Computed values

When adsorbed WO(OH)Cl2 on W(110) is calculated with RPBE//rev-vdW-DF2 (remark: the same calculation in rev-vdW-DF2 missed its lab check; some starts fell apart, so it may be short-lived), the formation energy referenced to solid W and gas-phase HCl, H2O and H2 is -3.46 eV.
We ran B2GP-PLYP-D3(BJ)//ωB97X-D3(BJ) on the SH⁻ + AsCl2 fragmentation channel in DEA to gaseous AsCl2(SH) (remark: not checked against measurements) and found that its thermodynamic threshold energy at 0 K is 0.27 eV.
When the gas-phase reaction ZnMe(CH2SiMe3) → ZnMe + CH2SiMe3 is calculated with a collision-limit estimate on r²SCAN-D4//PBE0-D3(BJ) (remark: not checked against measurements), the log10 of an upper bound on the high-pressure rate constant in s⁻¹ at 200 °C is -13.2, the log10 of an upper bound on the high-pressure rate constant in s⁻¹ at 300 °C is -7.6 and the log10 of an upper bound on the high-pressure rate constant in s⁻¹ at 400 °C is -3.6.
When Si–O bond scission in aqueous Si(OSiH3)2F-OSiH3, a molecular model of SiO2, by H2O with the aid of H3PO4 (3 further explicit waters, etchant at 1 mol/L, associative path) is calculated with ωB97M-V/SMD//B3LYP-D4 (remark: this method missed its lab check), the maximum Gibbs energy rise from the reactants or any minimum to a later transition state at 25 °C is 67.0 kJ mol⁻¹, the log10 of the reaction rate per bond in 1/s from the Eyring equation at 25 °C with 1 M etchant is 1.0 and the log10 of the bimolecular Eyring rate constant per bond (L mol⁻¹ s⁻¹, 25 °C, dilute limit) is 1.0.
We ran binary-encounter-Bethe (BEB) theory on Hartree-Fock orbitals with an ωB97M-V threshold on gaseous CrO2(NH2)2 (name: diamidodioxochromium) (remark: not checked against measurements; its ionization threshold is unsure; Hartree-Fock's electronic state may differ from DFT's; a structure keeps a stray imaginary mode) and found that its total electron ionization cross section at 10 eV is 0.0721 Å², its total electron ionization cross section at 12 eV is 0.322 Å², its total electron ionization cross section at 15 eV is 0.897 Å², its total electron ionization cross section at 20 eV is 2.70 Å², its total electron ionization cross section at 30 eV is 5.87 Å² and its total electron ionization cross section at 50 eV is 8.98 Å².
We ran r²SCAN+rVV10//rev-vdW-DF2 on adsorbed SiH3Cl on Cu(111) (remark: the same calculation in rev-vdW-DF2 missed its lab check) and found that its ΔE_ads (negative for stable adsorption) is -0.80 eV and its E_form (ref. SiH4(g), HCl(g), H2(g)) is -1.59 eV.
We ran r²SCAN + T-matrix and Boltzmann transport on interstitial Ar in diamond cubic Si (Fd-3m) (neutral) (remark: this method missed its lab check) and found that its lattice contribution to the thermal conductivity at room temperature with 1 × 10¹⁷ defects per cm³ is 165 W m⁻¹ K⁻¹, its κ_lat(300 K) at a defect concentration of 1×10¹⁸ cm⁻³ is 162 W m⁻¹ K⁻¹, its 300 K lattice thermal conductivity at a defect density of 1E19 cm-3 is 143 W m⁻¹ K⁻¹, its κph (T = 300 K, N_def = 1 × 10²⁰ cm⁻³) is 86.5 W m⁻¹ K⁻¹ and its lattice thermal conductivity κL (300 K, 1e21 defects/cm³) is 35.5 W m⁻¹ K⁻¹.
We ran ωB97M-V//ωB97X-D3(BJ) on the gas-phase ligand exchange Pt(MeCp)(CH3)3 + AlH(CH3)2 → PtH(MeCp)(CH3)2 + Al(CH3)3 (remark: not checked against measurements) and found that its ΔH_rxn at 298 K is -59.2 kJ mol⁻¹, its Gibbs free energy change for the reaction at 100 °C and 1 bar is -59.1 kJ mol⁻¹, its Gibbs free energy change for the reaction at 200 °C and 1 bar is -59.1 kJ mol⁻¹, its Gibbs free energy change for the reaction at 300 °C and 1 bar is -59.1 kJ mol⁻¹ and its Gibbs free energy change for the reaction at 400 °C and 1 bar is -59.2 kJ mol⁻¹.
We ran transition-state theory on r²SCAN+rVV10 on the reaction O-H* + AlMe2(OiPr) → O-AlMe(OiPr)* + CH4 (AlMe2(OiPr) = isopropoxodimethylaluminium) at a full inhibitor layer of acetylacetone (enol) (bound by Hacac + OH* → C5H7O2* + H2O; 3.6 per nm²), less one molecule per cell, on amorphous Al2O3 with 7.2 OH/nm² (1.11 nm² cell, gas at 10 Pa) (remark: not checked against measurements; one patch of a glass that a learned potential made; the slab has a lower form; with estimated vibrations) and found that its log10 A (s⁻¹), reaction from the adsorbed state, 250 °C is 13.9 and its common logarithm of the forward reaction rate coefficient (per second, from the adsorbed state) at 250 °C is 5.0.
When In substituting for Ir at the unstable stacking fault for 1/6[11-2] slip on (111) in cubic Ir (Fm-3m) is calculated with RPBE on r²SCAN geometries (remark: not checked against measurements), the segregation energy at the site closest to the fault plane (negative = bound) is -0.302 eV.
We ran vdW-DF2 on NbCl5/RuAl(110), clean surface (coverage 1.00 per nm², reacted: split into NbCl3 (on Al and Ru) and 2 × Cl (on Al and Ru), 2 Nb-Cl bonds opened) (remark: the same calculation in r2SCAN+rVV10 missed its lab check; other products may be lower) and found that its reactive adsorption energy from the gas (negative if exothermic) is -2.82 eV.
We ran CCSD(T)//PBE0-D3(BJ) on the gas-phase reaction GaBr3 + HF → GaFBr2 + HBr and found that its enthalpy of reaction at 298 K is 44.6 kJ mol⁻¹.
We ran LC-ωPBE-D3(BJ)/SMD//B3LYP-D4 with no outer waters on the aqueous conversion of [In(C4H5NO4)(H2O)4]⁺ (capped trigonal prismatic, singlet, ligand bound by 1 amine N and 2 carboxyl O) to [In(C4H5NO4)(H2O)3]⁺ (octahedral, singlet, ligand bound by 1 amine N and 2 carboxyl O) (balanced by liquid water; ligand, in any protonation state: iminodiacetate) (remark: not checked against measurements) and found that its standard Gibbs free energy change at 25 °C is -11.1 kJ mol⁻¹.
We ran LC-ωPBE-D3(BJ)/SMD//B3LYP-D4 on the aqueous cleavage of the Si-O bond of Si(NHSiH3)2(OH)-OSiH3 (a cluster model of silicon oxynitride) by acid hydrolysis with H3O⁺ (3 further explicit waters, etchant at 1 mol/L, associative path) (remark: this method missed its lab check) and found that its maximum Gibbs energy rise from the reactants or any minimum to a later transition state at 25 °C is 59.6 kJ mol⁻¹ and its log10 of the reaction rate per bond in 1/s from the Eyring equation at 25 °C with 1 M etchant is 2.4.
When gaseous Hf(CF3)Cl3 (name: trichloro(trifluoromethyl)hafnium) is calculated with binary-encounter-Bethe (BEB) theory on Hartree-Fock orbitals with an ωB97M-V threshold (remark: not checked against measurements; Hartree-Fock's electronic state may differ from DFT's), the maximum total EI cross section is 15.7 Å² and the E(σ_max) for electron-impact ionization is 88 eV.
When the gas-phase dissociative electron attachment e⁻ + SiMe(OEt) → Si(OEt) + CH3⁻ is calculated with ωB97M-V//ωB97X-D3(BJ) (remark: not checked against measurements), the thermodynamic threshold energy at 0 K is 3.16 eV.